| Formula | Symmetry | System | Theory | Remark | net magnetic moment of the simulation cell (spin only) [μB] | Highest spin magnetic moment among all atomic sites [μB] |
|---|---|---|---|---|---|---|
| In8P2As3Sb3 | Cm | Zn substituting for In (site 1 of 8), 1 in 24 | HSE06 hybrid DFT | doubtful | 0.500 | 0.050 |
| tetragonal ZrO2 | - | point defect Ga_{Zr}, 1 out of 8 | r2SCAN meta-GGA | - | 1 | 0.116 |
| AgBC4N4 | No. 215 | point defect Cl_{C}, x_Cl = 3.57% | r2SCAN meta-GGA | - | 1 | 0.607 |
| In2Ga4P3Sb3 | No. 156 | neutral point defect V_{P} (next to 1 Ga and 3 In), periodic cell with 48 atoms | GGA-PBEsol | doubtful | 0.331 | 0.037 |